DFT results

r2SCAN ΔSCF on r2SCAN+rVV10 geometries run on bare a-InGaZnO4, N atom (in C10H30N5Ta; bonded to 2 C and Ta, and to Ga of the surface; one of 2 alike) of reacted Ta(NMe2)5 (split into C8H24N4Ta (on Ga and O) and C2H6N (on Ga)), coverage 0.86 × 10¹⁴ cm⁻² (remark: not checked against measurements; one small patch, and a learned potential made the glass; other products may be lower) finished: core-level N 1s binding-energy shift (relative to N bonded to 2 C and Ta in gaseous Ta(NMe2)5, the mean over its unlike such atoms) = 1.37 eV, initial-state part of the N 1s shift (relative to N bonded to 2 C and Ta in gaseous Ta(NMe2)5, the mean over its unlike such atoms) = 2.31 eV, final-state (screening) part of the N 1s shift (relative to N bonded to 2 C and Ta in gaseous Ta(NMe2)5, the mean over its unlike such atoms) = -0.94 eV
r2SCAN ΔSCF run on monoclinic zirconium dioxide, defect pair of F incorporated on the O sublattice and N incorporated on the O sublattice, charge 0, on the O site with 3 Zr at 2.05 to 2.16 Å and the O site with 4 Zr at 2.15 to 2.27 Å, atom: N with 4 Zr at 2.12 to 2.22 Å, 1 F at 2.55 Å and 3 O at 2.65 to 2.73 Å, part of the defect (remark: such values missed their lab check) finished: N 1s XPS chemical shift vs. N on the O site (q = -1) = 0.32 eV, N 1s BE shift due to initial-state effects, relative to the N-on-O defect at q = -1 = 0.31 eV, N 1s XPS shift due to final-state effects (referenced to nitrogen substituting for oxygen in the -1 charge state) = 0.01 eV